| Formula | Space group | Case | experiment | Functional | Remark | Electron affinity χ [eV] |
|---|---|---|---|---|---|---|
| Sn<sub>3</sub>Mg<sub>2</sub>O<sub>8</sub>(100) slab | C2/m | 4.9 Å thick film | - | GGA-PBEsol | - | 3.19 |
| ordered Hg<sub>0.5</sub>Zn<sub>0.5</sub>F<sub>2</sub> | - | (100) surface slab, thickness ≈ 10 Å, indexed as {110} in the underlying tetragonal cell, H substituted for the outermost F | - | WC | - | 4.97 |
| YScInN3 | Imm2 | (010) surface, 9.5 Å film | - | r²SCAN+D3(BJ)-ATM | - | 2.29 |
| ScTeCl | - | two-dimensional crystal, at an in-plane biaxial strain of +1% | - | GGA-PBEsol | doubtful | 3.80 |
| TiO<sub>2</sub>-II(001) slab | Pbcn | 4.9 Å thick film | TiO2 (phase not stated): electron affinity = 3.9 eV | r²SCAN | - | 4.44 |
| matlockite-type SrFBr | P4/nmm | (100) surface, 10.4 Å film | - | rVV10 | - | 1.95 |
| Au<sub>4</sub>O<sub>3</sub>S<sub>3</sub>(100) slab | C2 | 12.9 Å thick film | - | DFT-LDA | - | 5.83 |
| Ga<sub>2</sub>In<sub>4</sub>Se<sub>5</sub>S | Cm | two-dimensional crystal, layer count 1 | - | PBE+D3(BJ) | doubtful | 4.32 |
| PbSnS2 | P21/m | sheet, 1 layer | - | HSE | doubtful | 2.98 |
| BiSb<sub>3</sub>Te<sub>6</sub> | Cm | two-dimensional crystal, 2 layers thick | - | PBEsol+D3 | - | 4.33 |
| AlBN<sub>2</sub>(010) slab | Cm | 6.7 Å thick film | - | GGA-PBE | - | 2.72 |
| BN | P-6m2 | two-dimensional crystal, 2 layers thick | BN (cubic, F-43m): electron affinity = -0.3 eV | SCAN | doubtful | 1.14 |